Benchmark for bcc Co

Lattice constant a: lab: 2.82 Å (bcc); 2.827 Å (bcc) | calculated: GGA-PBE 2.807 Å; r²SCAN 2.801 Å; DFT-LDA 2.731 Å; GGA-PBEsol 2.765 Å
Net moment: lab: 1.41 μB (saturation moment per atom, bcc) | calculated: r2SCAN+rVV10 1.912 μB/atom; optB86b-vdW 1.683 μB/atom; MS2 1.859 μB/atom; BLYP 1.709 μB/atom; OFR2 1.81 μB/atom; DFT-LDA 1.648 μB/atom; LAK 1.908 μB/atom; rev-vdW-DF2 1.684 μB/atom; RPBE 1.793 μB/atom; GGA-PBE 1.753 μB/atom; LDA (VWN) 1.687 μB/atom; GGA-PBEsol 1.723 μB/atom; r²SCAN 1.92 μB/atom; HSE 2.049 μB/atom